DFT results

Task: estimate the HSE result for monoclinic C8H5F [P21, #4].
Answer: calculated direct band gap 4.59 eV and calculated SOC-corrected band gap 4.52 eV

Q: What does r²SCAN give for Ca3Sc2(SeO3)6 [R-3c]?
A: The hydrostatic pressure coefficient of the energy gap is -20.2 meV/GPa, the calculated volume deformation potential of the band gap a_V is 0.98 eV, the calculated V(∂E_g^dir/∂V) is 0.98 eV and the B is 48.7 GPa.